At the r2SCAN+rVV10 level, iPrOH adsorbed on bare α-MoO3(010) (coverage 0.77 per nm², intact) shows a deformation energy of the surface of 0.05 eV, a deformation energy of the adsorbate of 0.02 eV, an interaction energy of the deformed adsorbate and surface of -0.57 eV and a nonlocal dispersion term of the adsorption energy of -0.26 eV.
At the r²SCAN level, a Zn atom (neighbours O at 2.05, 2.06, 2.09 and 2.12 Å; H at 1.64 Å; nearest metal Ga at 2.81 Å; 1.64 Å from the defect) at interstitial H (charge -1; as H on metal; nearest metals Zn at 1.6 Å, Zn at 1.8 Å, Ga at 2.8 Å, Ga at 2.9 Å and Ga at 3.1 Å) in gallium zinc oxide (amorphous, 1 Ga per 2 Zn) (remark: not checked against measurements; a learned potential made the glass; usually not the lowest form at this charge; without the cell's charged background, about 0.2 eV higher per unit of positive charge; with the core hole its sign may differ) shows an initial-state Zn 1s binding-energy shift (relative to its element's mean in the defect-free film) of 0.10 eV and an initial-state Zn 1s binding-energy shift (relative to the same atom without the defect) of -0.17 eV.
According to r2SCAN + Boltzmann transport with electron-phonon scattering, PdIn (Pm-3m) (remark: this method missed its lab check on Hall coefficients for a constant mean free path) has an ordinary weak-field Hall coefficient at 295 K (negative if electron-like) of 0.687 ×10⁻¹⁰ m³/C and a phonon-limited Hall mobility at 295 K of 6.7 cm²/(V s).
At the r2SCAN molecular dynamics level, the recoil ejection of AlF from the surface of fluorinated α-Al2O3(1-102), with 8.2 terminal F and 8.2 bridging F per nm² (kick along the outward normal to the group AlF as a whole with ligands that it shared with its neighbours, which has 5 Al-O and 2 F-Al bonds to the surface and whose Al lies 3.19 Å below the highest atom, 1.22 nm² cell at 0 K) (remark: not checked against measurements; it passes close to another atom; the threshold for a recoil of one of its atoms alone could be quite different) shows a threshold recoil energy (at which the Al leaves as AlF3) of 20.6 eV.
According to r2SCAN+rVV10, the reaction O-H* + Ru(EtCp)2 → O-Ru(EtCp)* + EtCpH (Ru(EtCp)2 = bis(ethylcyclopentadienyl)ruthenium) at a full inhibitor layer of benzoic acid (bound by PhCOOH + OH* → C7H5O2* + H2O; 0.7 per nm²) on methylated amorphous SiO₂ with 2.8 Si-CH₃/nm² and 1.4 OH/nm² (model of SiOCH) (1.45 nm² surface unit cell) (remark: an unconfirmed saddle; one patch of a glass that a learned potential made; the slab may have a lower form) has a reacting H-C distance at the transition state of 1.36 Å, a reacting Ru-O distance at the transition state of 2.17 Å, a reacting O-H distance at the transition state of 1.26 Å, a reacting Ru-C distance at the transition state (shortest of 5) of 2.16 Å and a reacting Ru-C distance at the transition state (longest of 5) of 2.97 Å.
According to HISS, an unsaturated bond on a Ge atom bonded to three other Ge atoms, close to the interface of Al₂O₃ on Ge(001) (0.6 Å into the Ge from interface 2, the lower (001) face of Ge against Al2O3, total charge 0, reaction: Ge• + H2O → Ge-OH + H) (remark: one path at one site in one model; the bonds that change differ from those named; the released atom ends up bonded, not free; not checked against measurements) has an energy of the initial state relative to the neutral dangling bond alone and H2O in the gas of -0.27 eV and an energy of the transition state relative to the neutral dangling bond alone and H2O in the gas of -0.18 eV.
At the RPBE//r2SCAN+rVV10 level, the reaction Cl* + SiH3* → SiH3Cl (ligand's removal by a reducing agent's fragment; following SiH3Cl → SiH3* + Cl*; the grafted Si is bonded to three Ru of the surface) on bare Ru(0001) (1.01 nm² cell) (remark: not checked against measurements; other bonds change too) shows a reaction energy (to the separated products) of 2.35 eV, a reaction energy (to the adsorbed products, before desorption) of 0.39 eV and a desorption energy of the gaseous product of 1.95 eV.
According to r2SCAN-D4//ωB97X-D3(BJ), vapor-phase HfCl₃(OCH₂CF₃) splitting into neutral HfCl₃ and OCH₂CF₃ fragments (remark: not checked against measurements) has a bond dissociation energy at 0 K of 5.20 eV.